DFT results

compound; case; method; remark; (+1/0) charge transition level above the VBM of amorphous InGaZn4O7 [eV]
near-interfacial V_O in an amorphous HfO2/InGaZn4O7 bilayer, both layers amorphous; interface 1, depth 1.0 Å into a-HfO2, CN(Hf) = 2, CN(Zn) = 1; TASK; "one site in one model; a metastable level in HSE06; a charge may be bound only by the small cell; the same calculation in HSE06 missed its lab check"; 2.02
a Zn vacancy with added 2 H near the interface of amorphous Al2O3 on amorphous InGaZn4O7; 2.4 Å into the amorphous InGaZn4O7 from interface 1; r2SCAN meta-GGA; "one site in one model; one charge is only metastable; the glass itself may hold the carrier; the same calculation in HSE06 missed its lab check"; -0.54